gas-phase reaction Rh(iPr-amd)3 + NH3 → Rh(NH2)(iPr-amd)2 + HiPr-amd, iPr-amd: N,N'-diisopropylacetamidinato by r²SCAN-D4//PBE0-D3(BJ) (remark: not checked against measurements; the saddle lies below the separated products; the barrier from the reactants' complex may be much higher) => single-step enthalpy of the transition state relative to separated reactants at 298 K -3.1 kJ/mol